Calculated properties

Ti$_5$CrGa$_2$ (No. 115) | r²SCAN | Bader partial charge averaged over Ti sites 0.72 e | Bader partial charge averaged over Cr sites -0.34 e | Bader partial charge averaged over Ga sites -1.63 e